* gallium aluminum indium oxide (Ga2AlInO6) in R3, No. 146: GGA-PBEsol bulk modulus 203 GPa
* zinc silicon phosphide in R3m, No. 160: GGA-PBEsol density of states within about 0.2 eV of the Fermi level 0.144 states/eV per atom
* gallium aluminum arsenide (Ga4AlAs5) in I-4, No. 82: GGA-PBEsol lowest optical phonon at the zone centre (negative if imaginary) 85.58 cm⁻¹
* magnesium cadmium zinc oxide (MgCdZn4O6) in P3, No. 143: LDA (remark: doubtful: it includes the strain energy of another functional's geometry) energy of formation -1.80 eV/atom
* InGaAsP in I212121: PET-OMat-S (machine-learned potential) volume 25.0 Å³/atom
* TiTaRuCo in P4mm, (110) surface, 8.6 Å film: LDA (remark: doubtful) work function 4.29 eV
* tin tetrafluoride in I4/mmm, No. 139, two-dimensional (2D) nanosheet, 1 monolayer: r²SCAN+D3(BJ) ionization energy 11.22 eV
* intermetallic IrCo2NiAl4 in P4/mmm, No. 123, Zn-for-Ni substitution (Zn_Ni), on 1 of 4 sublattice sites: LDA (remark: doubtful) net spin moment of the cell 0.001 μB
* gallium aluminum antimonide (Ga4AlSb5) in Imm2, No. 44, (100) surface, d_slab = 8.7 Å: revTPSS electron affinity 3.95 eV
* W2MoSi6 in C222, (001) surface, 19.9 Å film: r²SCAN (remark: doubtful: it includes the strain energy of another functional's geometry) surface energy 2.12 J/m2
* scandium(III) chloride in R-3, No. 148, two-dimensional (2D) nanosheet, 2L: vdW-DF-C09 electron affinity 4.22 eV
* intermetallic FeCo2Ni2 in C2/m, No. 12: RPBE (remark: doubtful: it includes the strain energy of another functional's geometry) energy of formation 0.03 eV/atom